LAK on r2SCAN geometries gives a Ga atom (bonded to 4 O; 3.16 Å from the defect) at an O vacancy holding one H (charge -1; as H on metal; the missing O was bonded to 2 In, 1 Ga and 1 Zn; nearest metals Zn at 2.1 Å, Ga at 2.2 Å, In at 2.6 Å, Ga at 3.2 Å and In at 3.2 Å) in amorphous InGaZnO4 of low density (4.75 g/cm³) (remark: such values missed their lab check; a learned potential made the glass; it may ionize in a larger cell; metals trap two of the electrons, and in HSE06 such forms are almost never as stable as charge +1; includes a lasting rearrangement of the glass) a C_Q(⁷¹Ga) of -17.6 MHz.
r2SCAN+rVV10 predicts that the band of the antisymmetric C-H stretch of CH3 bonded to Si (16 modes per cell) on α-cristobalite SiO2(101) with 4.9 Si-CH3 per nm² (1.6 nm² surface cell) (remark: not checked against measurements) has an IR intensity per cell with the field normal to the surface of 2.0 km/mol.